Formula & Case & Method & Remark & Result \\
\hline
HF-modified monoclinic HfO2(-111) (0.8 HF/nm², starting from the bare surface) & recoil ejection of HfF from the surface, kick along the outward normal to the group HfF as a whole with ligands that it shared with its neighbours, which has 6 Hf-O and 1 F-Hf bonds to the surface and whose Hf lies 1.71 Å below the highest atom, 1.31 nm² cell at 0 K & r2SCAN molecular dynamics & not checked against measurements; may be off, as the trajectory didn't conserve energy well; it passes close to another atom; the threshold for a recoil of one of its atoms alone could be quite different & threshold recoil energy at which the Hf leaves as HfFO(OH) 16.4 eV \\
initially bare Mo(110), then modified (added Br: 4.8 per nm²) & recoil ejection of MoBr from the surface, kick along the outward normal to the group MoBr as a whole with ligands that it shared with its neighbours, which has 10 Mo-Mo and 2 Br-Mo bonds to the surface and whose Mo lies 2.13 Å below the highest atom, 0.84 nm² cell at 0 K & r2SCAN molecular dynamics & this method missed its lab check on differences between elements' cohesive energies; the threshold for a recoil of one of its atoms alone could be quite different & threshold recoil energy 9.38 eV; ratio of the threshold recoil energy Tth to the fixed-atom removal energy E_rem 1.11 \\
Ge(100)-(2×1), with one H on each dimer atom & recoil ejection of GeH from the surface, kick 25° from the outward normal at a random open azimuth to the group GeH as a whole, which has 3 Ge-Ge bonds to the surface and whose Ge lies 1.45 Å below the highest atom, 1.28 nm² cell at 0 K & r2SCAN molecular dynamics & this method missed its lab check on differences between elements' cohesive energies & threshold recoil energy 7.40 eV; ratio of the threshold recoil energy Tth to the fixed-atom removal energy E_rem 1.27 \\
initially bare Cu(111), then modified (added S: 1.5 per nm²) & recoil ejection of CuS from the surface, kick along the outward normal to the group CuS as a whole with ligands that it shared with its neighbours, which has 9 Cu-Cu and 2 S-Cu bonds to the surface and whose Cu lies 1.60 Å below the highest atom, 0.66 nm² cell at 0 K & r2SCAN molecular dynamics & this method missed its lab check on differences between elements' cohesive energies; the threshold for a recoil of one of its atoms alone could be quite different & threshold recoil energy 8.75 eV; ratio of the threshold recoil energy Tth to the fixed-atom removal energy E_rem 1.40 \\